Relaxed structures from a DFT study of Al(CH3)3 adsorbed on Al/Ru-terminated RuAl(110)

They can include metastable forms and reference structures, such as a clean host or a free molecule. Learned potentials proposed many of the starting structures, and made any amorphous part.

A slab (Al33C3H9Ru32), relaxed in rev-vdW-DF2 with the first 32 atoms held:
77
Lattice="10.3674 0 0 -3.4558 9.7744 0 0 0 25" pbc="T T F"
Ru 0.864 1.222 6
Al 3.456 1.222 6
Ru 6.048 1.222 6
Al 8.639 1.222 6
Al 0 3.665 6
Ru 2.592 3.665 6
Al 5.184 3.665 6
Ru 7.776 3.665 6
Ru -0.864 6.109 6
Al 1.728 6.109 6
Ru 4.32 6.109 6
Al 6.912 6.109 6
Al -1.728 8.553 6
Ru 0.864 8.553 6
Al 3.456 8.553 6
Ru 6.048 8.553 6
Al 0 0 8.116
Ru 2.592 0 8.116
Al 5.184 0 8.116
Ru 7.776 0 8.116
Ru -0.864 2.444 8.116
Al 1.728 2.444 8.116
Ru 4.32 2.444 8.116
Al 6.912 2.444 8.116
Al -1.728 4.887 8.116
Ru 0.864 4.887 8.116
Al 3.456 4.887 8.116
Ru 6.048 4.887 8.116
Ru -2.592 7.331 8.116
Al 0 7.331 8.116
Ru 2.592 7.331 8.116
Al 5.184 7.331 8.116
Ru 0.871 1.214 10.206
Al 3.471 1.243 10.227
Ru 6.035 1.217 10.206
Al 8.641 1.224 10.201
Al 0 3.664 10.214
Ru 2.602 3.666 10.21
Ru 7.771 3.682 10.204
Ru -0.869 6.113 10.21
Al 1.727 6.112 10.2
Ru 4.327 6.096 10.21
Al 6.902 6.094 10.23
Al -1.731 8.548 10.206
Al 3.455 8.548 10.214
Ru 0.854 8.56 10.21
Ru 6.053 8.552 10.204
Al 5.186 3.657 10.311
Al 6.921 2.445 12.225
Ru 2.588 0.006 12.277
Ru 7.8 0.001 12.293
Ru -0.857 2.422 12.295
Al 1.702 2.474 12.297
Al -1.71 4.873 12.331
Ru 0.874 4.918 12.291
Al 3.486 4.86 12.314
Al -0.021 7.346 12.338
Ru 2.57 7.308 12.292
Al 5.156 7.344 12.302
Ru 7.771 7.332 12.29
Al -3.443 9.765 12.344
Al 1.752 9.755 12.335
Ru 4.303 2.379 12.495
Ru 6.084 4.937 12.51
Al 5.698 3.331 14.448
H 3.072 1.885 14.482
C 5.867 5.46 14.775
H 5.251 6.366 14.752
C 3.879 2.491 14.93
H 6.864 5.716 15.153
H 3.366 3.338 15.415
H 7.165 1.511 15.546
H 8.053 3.048 15.516
H 5.378 4.922 15.634
H 4.312 1.826 15.695
C 7.06 2.6 15.683
H 6.791 2.771 16.74

A slab (Al33C3H9Ru32), relaxed in rev-vdW-DF2 with the first 32 atoms held:
77
Lattice="10.3674 0 0 -3.4558 9.7744 0 0 0 25" pbc="T T F"
Ru 0.864 1.222 6
Al 3.456 1.222 6
Ru 6.048 1.222 6
Al 8.639 1.222 6
Al 0 3.665 6
Ru 2.592 3.665 6
Al 5.184 3.665 6
Ru 7.776 3.665 6
Ru -0.864 6.109 6
Al 1.728 6.109 6
Ru 4.32 6.109 6
Al 6.912 6.109 6
Al -1.728 8.553 6
Ru 0.864 8.553 6
Al 3.456 8.553 6
Ru 6.048 8.553 6
Al 0 0 8.116
Ru 2.592 0 8.116
Al 5.184 0 8.116
Ru 7.776 0 8.116
Ru -0.864 2.444 8.116
Al 1.728 2.444 8.116
Ru 4.32 2.444 8.116
Al 6.912 2.444 8.116
Al -1.728 4.887 8.116
Ru 0.864 4.887 8.116
Al 3.456 4.887 8.116
Ru 6.048 4.887 8.116
Ru -2.592 7.331 8.116
Al 0 7.331 8.116
Ru 2.592 7.331 8.116
Al 5.184 7.331 8.116
Ru 0.85 1.223 10.211
Al 3.453 1.222 10.213
Ru 6.051 1.206 10.205
Al -0.012 3.649 10.229
Ru 2.587 3.672 10.204
Al 5.183 3.666 10.201
Ru 7.791 3.668 10.205
Ru -0.856 6.103 10.21
Al 1.728 6.109 10.208
Ru 4.311 6.111 10.204
Al 6.911 6.111 10.213
Ru 0.872 8.547 10.21
Al -1.726 8.551 10.2
Al 3.467 8.57 10.229
Ru 6.042 8.566 10.211
Al 8.634 1.225 10.31
Al 6.907 2.447 12.223
Al 5.163 0.017 12.333
Al 10.336 0.022 12.316
Al 1.751 2.422 12.299
Ru 4.313 2.466 12.294
Ru 0.864 4.884 12.286
Al 3.442 4.897 12.343
Ru 6.025 4.886 12.294
Al 8.617 4.901 12.334
Al 0.017 7.319 12.338
Ru 2.595 7.332 12.287
Al 5.212 7.316 12.299
Ru -2.571 7.35 12.291
Ru -0.875 9.748 12.291
Ru -0.831 2.499 12.515
Ru 4.278 9.725 12.515
Al 8.166 1.556 14.415
H 0.781 2.394 14.734
H 4.925 8.242 14.736
C -0.307 2.49 14.806
C 4.46 9.231 14.804
H -0.543 3.467 15.247
H 3.458 9.116 15.238
H -0.515 1.743 15.616
H 5.082 9.682 15.621
H 5.962 2.03 15.667
H 6.99 3.477 15.667
C 7.002 2.38 15.777
H 7.321 2.153 16.808

A slab (Al33C3H9Ru32), relaxed in rev-vdW-DF2 with the first 32 atoms held:
77
Lattice="10.3674 0 0 -3.4558 9.7744 0 0 0 25" pbc="T T F"
Ru 0.864 1.222 6
Al 3.456 1.222 6
Ru 6.048 1.222 6
Al 8.639 1.222 6
Al 0 3.665 6
Ru 2.592 3.665 6
Al 5.184 3.665 6
Ru 7.776 3.665 6
Ru -0.864 6.109 6
Al 1.728 6.109 6
Ru 4.32 6.109 6
Al 6.912 6.109 6
Al -1.728 8.553 6
Ru 0.864 8.553 6
Al 3.456 8.553 6
Ru 6.048 8.553 6
Al 0 0 8.116
Ru 2.592 0 8.116
Al 5.184 0 8.116
Ru 7.776 0 8.116
Ru -0.864 2.444 8.116
Al 1.728 2.444 8.116
Ru 4.32 2.444 8.116
Al 6.912 2.444 8.116
Al -1.728 4.887 8.116
Ru 0.864 4.887 8.116
Al 3.456 4.887 8.116
Ru 6.048 4.887 8.116
Ru -2.592 7.331 8.116
Al 0 7.331 8.116
Ru 2.592 7.331 8.116
Al 5.184 7.331 8.116
Ru 0.86 1.239 10.204
Al 3.456 1.221 10.214
Ru 6.058 1.222 10.211
Al -0.01 3.65 10.23
Ru 2.586 3.67 10.21
Al 5.183 3.668 10.2
Ru 7.783 3.652 10.21
Ru -0.859 6.108 10.204
Al 1.725 6.105 10.206
Ru 4.311 6.117 10.21
Al 6.911 6.105 10.214
Ru 0.871 8.544 10.206
Ru 6.035 8.548 10.206
Al -1.726 8.555 10.201
Al 3.471 8.574 10.227
Al 8.642 1.213 10.311
Al 0.009 0.001 12.225
Al 5.158 0.03 12.298
Al 1.746 2.429 12.331
Al 6.942 2.417 12.314
Ru 4.33 2.474 12.291
Ru 0.859 4.888 12.29
Al 3.435 4.902 12.338
Ru 6.026 4.864 12.292
Al 8.612 4.901 12.303
Ru -2.568 7.332 12.293
Al 0.012 7.321 12.344
Ru 2.588 7.337 12.278
Al 5.208 7.311 12.335
Ru -0.856 9.753 12.295
Ru -0.828 2.493 12.51
Ru 4.303 9.71 12.495
Al 9.155 0.886 14.448
H 3.073 9.213 14.482
C -1.043 3.014 14.775
H 8.71 3.922 14.753
C 7.337 0.044 14.93
H -0.045 3.269 15.154
H 6.826 0.89 15.418
H 1.144 0.602 15.514
H 7.167 8.839 15.542
H 8.835 2.477 15.634
C 0.151 0.154 15.681
H 4.316 9.151 15.693
H 10.25 0.324 16.738

A slab (Al33C3H9Ru32), relaxed in rev-vdW-DF2 with the first 32 atoms held:
77
Lattice="10.3674 0 0 -3.4558 9.7744 0 0 0 25" pbc="T T F"
Ru 0.864 1.222 6
Al 3.456 1.222 6
Ru 6.048 1.222 6
Al 8.639 1.222 6
Al 0 3.665 6
Ru 2.592 3.665 6
Al 5.184 3.665 6
Ru 7.776 3.665 6
Ru -0.864 6.109 6
Al 1.728 6.109 6
Ru 4.32 6.109 6
Al 6.912 6.109 6
Al -1.728 8.553 6
Ru 0.864 8.553 6
Al 3.456 8.553 6
Ru 6.048 8.553 6
Al 0 0 8.116
Ru 2.592 0 8.116
Al 5.184 0 8.116
Ru 7.776 0 8.116
Ru -0.864 2.444 8.116
Al 1.728 2.444 8.116
Ru 4.32 2.444 8.116
Al 6.912 2.444 8.116
Al -1.728 4.887 8.116
Ru 0.864 4.887 8.116
Al 3.456 4.887 8.116
Ru 6.048 4.887 8.116
Ru -2.592 7.331 8.116
Al 0 7.331 8.116
Ru 2.592 7.331 8.116
Al 5.184 7.331 8.116
Ru 0.858 1.228 10.207
Al 3.447 1.21 10.191
Ru 6.042 1.226 10.215
Al 8.635 1.214 10.2
Al 0.003 3.677 10.216
Ru 2.598 3.659 10.217
Al 5.195 3.682 10.247
Ru 7.773 3.663 10.212
Ru -0.874 6.12 10.206
Al 1.722 6.102 10.201
Ru 4.319 6.107 10.213
Al 6.896 6.09 10.234
Ru 0.87 8.55 10.208
Ru 6.06 8.547 10.21
Al -1.721 8.564 10.222
Al 3.465 8.558 10.215
Ru 2.619 0.046 12.31
Ru 7.794 0.027 12.304
Ru 4.278 2.408 12.305
Ru 9.482 2.421 12.285
Al 1.685 2.468 12.339
Al 6.877 2.475 12.328
Al -1.699 4.869 12.312
Ru 0.875 4.92 12.304
Al 3.494 4.882 12.322
Ru -2.592 7.336 12.287
Ru 2.571 7.314 12.286
Al 5.152 7.349 12.318
Al -0.022 7.356 12.343
Al -3.431 9.766 12.342
Al 1.757 9.755 12.337
Ru 6.087 4.935 12.499
Al 5.05 3.729 14.549
H 6.925 6.424 14.625
C 6.601 5.369 14.662
H 7.448 4.788 15.052
H 3.01 5.357 15.084
H 7.006 2.08 15.205
H 2.606 3.664 15.437
C 3.414 4.412 15.488
H 5.839 5.424 15.478
H 5.425 1.347 15.55
C 5.987 2.294 15.572
H 6.063 2.604 16.63
H 3.641 4.577 16.557

A slab (Al33C3H9Ru32), relaxed in rev-vdW-DF2 with the first 32 atoms held:
77
Lattice="10.3674 0 0 -3.4558 9.7744 0 0 0 25" pbc="T T F"
Ru 0.864 1.222 6
Al 3.456 1.222 6
Ru 6.048 1.222 6
Al 8.639 1.222 6
Al 0 3.665 6
Ru 2.592 3.665 6
Al 5.184 3.665 6
Ru 7.776 3.665 6
Ru -0.864 6.109 6
Al 1.728 6.109 6
Ru 4.32 6.109 6
Al 6.912 6.109 6
Al -1.728 8.553 6
Ru 0.864 8.553 6
Al 3.456 8.553 6
Ru 6.048 8.553 6
Al 0 0 8.116
Ru 2.592 0 8.116
Al 5.184 0 8.116
Ru 7.776 0 8.116
Ru -0.864 2.444 8.116
Al 1.728 2.444 8.116
Ru 4.32 2.444 8.116
Al 6.912 2.444 8.116
Al -1.728 4.887 8.116
Ru 0.864 4.887 8.116
Al 3.456 4.887 8.116
Ru 6.048 4.887 8.116
Ru -2.592 7.331 8.116
Al 0 7.331 8.116
Ru 2.592 7.331 8.116
Al 5.184 7.331 8.116
Ru 0.854 1.228 10.21
Al 3.453 1.221 10.2
Ru 6.051 1.212 10.211
Al 8.625 1.2 10.227
Al 0.003 3.67 10.206
Ru 2.586 3.669 10.209
Al 5.185 3.665 10.214
Ru 7.786 3.661 10.206
Ru -0.861 6.104 10.204
Al 1.739 6.123 10.23
Ru 4.303 6.107 10.204
Al 6.91 6.107 10.201
Al -1.724 8.555 10.214
Ru 0.879 8.55 10.21
Ru 6.048 8.566 10.206
Al 3.465 8.553 10.311
Al 5.186 7.321 12.225
Ru 2.606 0.028 12.292
Ru 4.295 2.423 12.291
Ru 9.497 2.445 12.278
Al 1.707 2.458 12.338
Al 6.875 2.457 12.298
Al -1.715 4.879 12.344
Ru 0.861 4.891 12.29
Al 3.476 4.875 12.33
Ru 6.071 4.887 12.295
Ru -2.584 7.308 12.292
Al -0.021 7.352 12.303
Al -3.429 9.758 12.335
Al 1.763 9.754 12.314
Ru 7.831 0.037 12.494
Ru 2.557 7.279 12.51
Al 3.942 8.176 14.449
H 7.886 1.352 14.478
C 1.99 7.31 14.774
H 0.934 7.604 14.754
C 7.576 0.394 14.934
H 2.067 6.28 15.145
H 6.605 0.603 15.412
H 5.006 6.045 15.499
H 6.153 7.401 15.536
H 2.343 7.937 15.639
H 8.344 0.212 15.705
C 5.093 7.13 15.675
H 4.843 7.317 16.734
